Computed values

At the HSE06 level, GaInLa2Te5 (Cmc2_1) shows a calculated band gap with SOC of 0.00 eV.

At the r²SCAN level, Sn2Pd2ZrHf (Pm) shows a formation energy per atom of -0.82 eV/atom.

According to r²SCAN, Ca4MgIn3 (R-3m) has an interband ε2 at 0.5 eV of 84, an interband ε2 at 0.75 eV of 21, an interband ε2 at 1 eV of 9.9, an interband ε2 at 1.25 eV of 14, an interband ε2 at 1.5 eV of 18 and an interband ε2 at 2 eV of 13.

According to r2SCAN+rVV10, ZrAg2Cs2S4 (C222) has a mean Bader basin volume V_Bader of Cs of 36.5 Å3, a mean Bader basin volume V_Bader of Ag of 22.2 Å3, a mean Bader basin volume V_Bader of Zr of 13.8 Å3 and a mean Bader basin volume V_Bader of S of 31.5 Å3.